Crystal & System & Theory & Result \\
\hline
third transition state in the aqueous oxidation of the Ge-Si bond of Ge(OH)3-SiH3 (a cluster model of SiGe) by H2O2 with HF & 3 further explicit waters, etchant at 1 mol/L, its parts already together, multistep oxidation; at this point: 2 H transfers & B3LYP-D4/C-PCM & distance between the central Ge and the leaving Si 6.412 angstrom; imag. freq. (abs. value) 553 1/cm \\
Ge(SiH$_{3}$)$_{2}$(OH)-SiH$_{3}$ + H2O + NH$_{3}$ (aq), TS3 of Ge-Si hydrolysis, SiGe cluster model & 3 further explicit waters, etchant at 1 mol/L, associative path; at this point: H transfer & B3LYP-D4/C-PCM & distance between the central Ge and the leaving Si 4.141 angstrom; imag. freq. (abs. value) 1127 1/cm \\
the transition state in the aqueous oxidation of the Ge-Si bond of GeH2(SiH3)-SiH3 (a cluster model of SiGe) by Br2 & 3 further explicit waters, etchant at 1 mol/L, one-step oxidation; at this point: Ge-Br forms, Si-Br forms, Ge-Si breaks and Br-Br breaks & B3LYP-D4/C-PCM & distance between the central Ge and the leaving Si 2.629 angstrom; imag. freq. (abs. value) 120 1/cm; length of the partially formed Ge-Br bond 2.800 angstrom; entering group–reaction centre–leaving group angle 62 ° \\
intermediate 2 for H$_{2}$O$_{2}$ oxidation of the Ge-Si bond of Ge(SiH$_{3}$)$_{2}$(OH)-SiH$_{3}$ (SiGe cluster model) in aqueous solution & 3 further explicit waters, etchant at 1 mol/L, multistep oxidation; at this point: with the bond whole & B3LYP-D4/C-PCM & distance between the central Ge and the leaving Si 2.958 angstrom \\
first intermediate, Ge-Si oxidation of Ge(OH)F$_{2}$-SiH$_{3}$ (SiGe cluster) by H$_{2}$O$_{2}$, aq. & 3 further explicit waters, etchant at 1 mol/L, multistep oxidation; at this point: with the bond broken and nothing in its place & B3LYP-D4/C-PCM & distance between the central Ge and the leaving Si 5.377 angstrom \\
second transition state in the aqueous oxidation of the Ge-Si bond of Ge(OH)-Si at a corner of a ten-atom cage cut from silicon and capped with H, as on a (111) face, with Si elsewhere (a cluster model of SiGe) by peracetic acid & 3 further explicit waters, etchant at 1 mol/L, multistep oxidation; at this point: Ge-O forms, Ge-Si breaks and O-O breaks & B3LYP-D4/C-PCM & distance between the central Ge and the leaving Si 2.498 angstrom; imag. freq. (abs. value) 436 1/cm; length of the partially formed Ge-O bond 2.628 angstrom; entering group–reaction centre–leaving group angle 41 ° \\
third transition state in the aqueous oxidation of the Ge-Si bond of Ge(OH)2-Si on an edge of a ten-atom cage cut from silicon and capped with H, as on a (100) face, with Si elsewhere (a cluster model of SiGe) by H2O2 & 3 further explicit waters, etchant at 1 mol/L, multistep oxidation; at this point: Ge-O forms, O-O breaks and 2 H transfers & B3LYP-D4/C-PCM & distance between the central Ge and the leaving Si 2.864 angstrom; imag. freq. (abs. value) 360 1/cm; length of the partially formed Ge-O bond 2.518 angstrom; entering group–reaction centre–leaving group angle 37 ° \\
first transition state in the aqueous oxidation of the Ge-Si bond of GeH(SiH3)(OH)-SiH3 (a cluster model of SiGe) by H2O2 with NH3 & 3 further explicit waters, etchant at 1 mol/L, its parts already together, multistep oxidation; at this point: Si-O forms and H transfer & B3LYP-D4/C-PCM & distance between the central Ge and the leaving Si 2.394 angstrom; imag. freq. (abs. value) 192 1/cm \\
transition state in the aqueous cleavage of the Ge-Si bond of GeH3-SiH3 (a cluster model of SiGe) by water (helped by H3PO4) & 3 further explicit waters, etchant at 1 mol/L, direct path with no adduct; at this point: Ge-O forms, Ge-Si breaks and 2 H transfers & B3LYP-D4/C-PCM & distance between the central Ge and the leaving Si 3.048 angstrom; imag. freq. (abs. value) 1306 1/cm; length of the partially formed Ge-O bond 2.041 angstrom; entering group–reaction centre–leaving group angle 165 ° \\
second activated complex formed when an aqueous NH$_{2}$O⁻ ion cleaves the germanium–silicon bond of the SiGe model compound GeH$_{2}$(OH)-SiH$_{3}$ & 3 further explicit waters, etchant at 1 mol/L, associative path; at this point: Ge-Si breaks & B3LYP-D4/C-PCM & distance between the central Ge and the leaving Si 3.411 angstrom; imag. freq. (abs. value) 49 1/cm \\